First-principles data

pristine CoSi$_2$(111) terminated by a complete Si–Co–Si triple layer, surface Co atom (bonded to 7 Si, and to Cl of the adsorbate; 0.5 Å below the adsorbate-free surface's top heavy atom; one of 2 alike) beside reacted SiCl4 (split into Cl2Si (on Co) and 2 × Cl (on Co and Si)), adsorption density 0.91 nm⁻² by r2SCAN on r2SCAN+rVV10 geometries (remark: other products may be lower) → ground-state partial charge on Co from Bader analysis -0.82 e, final-state Bader charge of Co, including the core-hole charge -0.56 e
bare Co(0001), surface Co atom (bonded to 9 Co, and to Si and Cl of the adsorbate; 0.2 Å above the adsorbate-free surface's top heavy atom) beside reacted Si(nPr)Cl3 (split into C3H7ClSi (on Co) and 2 × Cl (on Co)), coverage 1.19 per nm² by r2SCAN on r2SCAN+rVV10 geometries (remark: other products may be lower) → ground-state partial charge on Co from Bader analysis -0.01 e, final-state Bader charge of Co, including the core-hole charge -0.09 e, local spin magnetic moment on Co in the ground state 1.61 μB, spin moment on the cobalt atom in the core-hole final state 0.36 μB